Simulation summary

compound  space group  system  method  remark  result
ScInN2  P3m1  1 + 1 superlattice  DFT (PBEsol)  doubtful  orientationally averaged effective hole mass (harmonic average) 0.591 m₀
Co2NiCu  P2/m, no. 10  -  DFT (r2SCAN)  -  magnetic moment 1.05 Bohr magnetons per atom
GaSbAl2N2As2  P3m1  1 + 1 superlattice  DFT (PBEsol)  -  atomic volume 18.6 Å³/atom
Fe2PdPtNi4  Pmm2, no. 25  superlattice period 1 + 1  AM05  doubtful: it includes the strain energy of another functional's geometry  formation enthalpy -0.09 eV/atom
ordered Mg0.25Cd0.75Se0.5S0.5  P-42m, no. 111  superlattice period 2 + 2  HSE06@PBE  -  calculated band gap E_g 1.99 eV
ordered Al0.5Ga0.5P0.5As0.25Sb0.25  C2, no. 5  superlattice period 1 + 1  RPBE+D3  -  calculated band gap E_g 1.07 eV
Pb2Si2CGe3  Pmm2  -  DFT (r2SCAN)  -  formation enthalpy 0.36 eV/atom
BaPBr  Cc  -  DFT (PBEsol)  -  average bond length from P to its 2 closest atoms 2.700 Å
Li3PS4  I-42m  -  mBJ  doubtful  orientationally averaged effective hole mass (harmonic average) 1.797 m₀
Sb2SeTe2  -  sheet, two layers, parallel, Te over Te  PBE+D3(BJ)  -  lattice parameter along the a axis 4.174 Å; average nearest-neighbor distance 2.952 Å; thickness between the outermost atoms 17.04 Å; center-to-center interlayer distance 9.787 Å
2H-CuScO2  P63/mmc  -  DFT (PBEsol)  -  electron band mass 1.02 m₀
Y2PtAuZn2  P4mm, no. 99  superlattice period 1 + 1  PW91+SOC  -  calculated band gap E_g 0.00 eV
TaWC2  P3m1, no. 156  -  SCAN  -  average DOS within approximately ±0.4 eV of the Fermi level 0.558 states/eV per atom
Fe2NiPtB4  Pm, no. 6  superlattice period 1 + 1  PET-OMat-S (machine-learned potential)  -  Debye temperature Θ_D from the average sound velocity 519.5 K
ordered AlAs0.5P0.5  R3m, no. 160  superlattice period 2 + 2  GFN1-xTB (tight binding)  -  Debye temperature Θ_D from the average sound velocity 388.6 K
Mg6SSe5  Cm, no. 8  -  DFT (PBEsol)  -  formation enthalpy -1.25 eV/atom